- NdVO3 (Pm-3m), at 4.5 GPa: r²SCAN+rVV10 average DOS within approximately ±0.2 eV of the Fermi level 1.401 states/eV per atom, spin polarisation in the vicinity of the Fermi level 99.00 %, largest on-site spin moment 3.086 Bohr magnetons